DFT results

compound; symmetry; case; method; electron band mass [m_e]
TiSeS2; P21/m; carriers: electrons; HSE06 with spin-orbit coupling where it matters, over all directions; 0.42
BaSi7P10; P1; -; r²SCAN, over all directions; 0.39
cubic O3Sb2; -; -; HSE06 with spin-orbit coupling where it matters, over all directions; 0.62
orthorhombic Bi2O5Ti; Cmc21, no. 36; -; HSE06 with spin-orbit coupling where it matters, over all directions; 0.67
hexagonal KNbSe2; P63/mmc, no. 194; -; HSE06 with spin-orbit coupling where it matters, over all directions; 0.77
Ga2S3; R-3m; -; HSE06 with spin-orbit coupling where it matters, over all directions; 0.26
monoclinic ScSe2; C2/m, no. 12; -; HSE06 with spin-orbit coupling where it matters, over all directions; 0.46
orthorhombic SeSn; Pnma, no. 62; carriers: electrons; HSE06 with spin-orbit coupling where it matters, over all directions; 0.15
SbTeI; Pnma; carriers: electrons; HSE06 with spin-orbit coupling where it matters, over all directions; 0.39
rhombohedral AsInSSi; R3m, no. 160; -; HSE06 with spin-orbit coupling where it matters, over all directions; 0.35
rhombohedral Al5C4OSc; R3m, no. 160; -; HSE06 with spin-orbit coupling where it matters, over all directions; 0.41
monoclinic O4Sb2Zn; C2/m, no. 12; -; HSE06 with spin-orbit coupling where it matters, over all directions; 0.57
rhombohedral Ga2HgSe2Si2; R-3m, no. 166; -; HSE06 with spin-orbit coupling where it matters, over all directions; 0.30